First-principles data

Compound & System & Method & Remark & Initial-state O 1s core-level shift (CLS) from the mean O binding energy in the defect-free film [eV] & O 1s binding energy shift in the initial-state approximation, relative to the same atom without the defect [eV] \\
\hline
amorphous indium gallium oxide with an atomic In:Ga ratio of 1:5 & O atom (bonded to 1 In and 2 Ga; 3.75 Å from the defect) at an O vacancy (charge 0; the missing O was bonded to 1 In and 2 Ga; nearest metals Ga at 1.3 Å, Ga at 1.8 Å, In at 2.4 Å, Ga at 3.3 Å and Ga at 3.6 Å) & r2SCAN meta-GGA & not checked against measurements; a learned potential made the glass; with the core hole its sign may differ & 0.07 & 0.00 \\
am-InGaZnO$_4$ & O atom (bonded to 1 Ga and 2 Zn; to 1 In, 1 Ga and 2 Zn without the defect; 3.21 Å from the defect) at interstitial H (charge -1; as a hydroxyl; nearest metals Ga at 2.6 Å, Ga at 2.7 Å, In at 2.9 Å, Ga at 3.0 Å and Ga at 3.4 Å) & r2SCAN meta-GGA & not checked against measurements; a learned potential made the glass; metals trap two of the electrons, and in HSE06 such forms are almost never as stable as charge +1; includes a lasting rearrangement of the glass; without the cell's charged background, about 0.2 eV higher per unit of positive charge; with the core hole its sign may differ & 0.04 & -0.44 \\
amorphous Ga-Zn oxide (Ga:Zn = 2:1) & O atom (bonded to 2 Ga; 3.54 Å from the defect) at an O vacancy holding two H (charge +2; as one H on metal and a hydroxyl; the missing O was bonded to 2 Ga and 1 Zn; nearest metals Ga at 1.8 Å, Ga at 1.9 Å, Zn at 3.2 Å, Ga at 3.4 Å and Ga at 3.5 Å) & r2SCAN meta-GGA & not checked against measurements; a learned potential made the glass; without the cell's charged background, about 0.2 eV higher per unit of positive charge; with the core hole its sign may differ & -0.61 & 0.03 \\
amorphous indium gallium oxide with an atomic In:Ga ratio of 2:1 & O atom (bonded to 3 In; to 2 In and 1 Ga without the defect; 3.82 Å from the defect) at an O vacancy holding one H (charge -1; as H on metal; the missing O was bonded to 2 In and 2 Ga; nearest metals In at 1.6 Å, In at 2.0 Å, Ga at 2.2 Å, Ga at 3.0 Å and Ga at 3.3 Å) & r2SCAN meta-GGA & not checked against measurements; a learned potential made the glass; it may ionize in a larger cell; metals trap two of the electrons, and in HSE06 such forms are almost never as stable as charge +1; includes a lasting rearrangement of the glass; without the cell's charged background, about 0.2 eV higher per unit of positive charge; with the core hole its sign may differ & -0.32 & 0.23 \\